First-principles data

We ran DFT (LDA) on the tetragonal U2Ni2Sn (100) surface (space group P4/mbm) (13.3 Å film) and found that its average DOS within approximately ±0.2 eV of the Fermi level is 1.982 states/eV per atom, its DOS spin polarization near EF is 38.99 % and its largest on-site spin moment is 1.064 μ_B.
We ran DFT-PBEsol on the hexagonal Pd3In (0001) surface (space group P63/mmc) (15.9 Å film) (remark: doubtful) and found that its average DOS within approximately ±0.2 eV of the Fermi level is 0.823 states/eV per atom.
When the monoclinic Ca8Mg2Rh (001) surface (space group C2/m) (6.7 Å film) is calculated with DFT (LDA), the average DOS within approximately ±0.2 eV of the Fermi level is 1.033 states/eV per atom.
When the monoclinic Y6BSe3S2 (010) surface (space group C2/m) (5.9 Å film) is calculated with rev-vdW-DF2, the average DOS within approximately ±0.2 eV of the Fermi level is 0.627 states/eV per atom.
We ran HSEsol on the B2 YAl (110) surface (5.0 Å film) and found that its average DOS within approximately ±0.2 eV of the Fermi level is 0.452 states/eV per atom.
We ran HISS on a (110) film of MgRuGa (about 14 Å thick, with Al for the outermost Ga) and found that its average DOS within approximately ±0.2 eV of the Fermi level is 0.319 states/eV per atom.
When the (100) surface of HfNb4N5 (space group I4/m) (3.5 Å film) is calculated with DFT-HSE06, the average DOS within approximately ±0.2 eV of the Fermi level is 0.253 states/eV per atom.
We ran DFT-r2SCAN on the cubic WRh3 (111) surface (space group Pm-3m) (11.0 Å film) and found that its average DOS within approximately ±0.2 eV of the Fermi level is 0.717 states/eV per atom.
When tetragonal TiAg4 (space group I4/m) is calculated with OFR2 (remark: doubtful: the average over energy may be far from the value at the Fermi level itself, and can even change the other way), the average DOS within approximately ±0.2 eV of the Fermi level is 0.660 states/eV per atom.
When monoclinic TiTa2Nb2 (space group C2/m) is calculated with r²SCAN+SOC, the average DOS within approximately ±0.2 eV of the Fermi level is 1.431 states/eV per atom.
When the tetragonal GdOs2Si2 (100) surface (space group I4/mmm) (4.1 Å film) is calculated with DFT-PBEsol, the average DOS within approximately ±0.2 eV of the Fermi level is 0.978 states/eV per atom and the DOS spin polarization near EF is 7.22 %.
When the tetragonal NbWMo3 (100) surface (space group I4mm) (9.5 Å film) is calculated with DFT-HSE06, the average DOS within approximately ±0.2 eV of the Fermi level is 0.663 states/eV per atom.
We ran DFT-HSE06 on trigonal Ti4CP2N (space group P-3m1) and found that its average DOS within approximately ±0.2 eV of the Fermi level is 0.337 states/eV per atom.
We ran HSEsol on MnNiN2 (space group I-42d) and found that its average DOS within approximately ±0.2 eV of the Fermi level is 0.613 states/eV per atom.
When the tetragonal Co2NiAl (100) surface (space group I-4m2) (3.6 Å film) is calculated with DFT-HSE06, the average DOS within approximately ±0.2 eV of the Fermi level is 0.234 states/eV per atom, the DOS spin polarization near EF is 42.95 % and the largest on-site spin moment is 2.069 μ_B.
We ran DFT-HSE06 on tetragonal Mg4AgCu (space group I422) and found that its average DOS within approximately ±0.2 eV of the Fermi level is 0.281 states/eV per atom.